Simulation summary

bare Cu(111), surface Cu atom (bonded to 9 Cu, and to O of the adsorbate; 0.2 Å above the adsorbate-free surface's top heavy atom; one of 2 alike) beside intact adsorbed Hf(OtBu)4, coverage 0.67 per nm² | PBEsol ΔSCF on r2SCAN+rVV10 geometries (remark: its lab check passed, but had no case like this) | Cu 2p3/2 core-level binding energy relative to E_F (calibrated against one experimental peak): 932.40 eV | copper 2p3/2 core-electron binding energy shift (ΔCEBE) from the same level in the substrate: -0.41 eV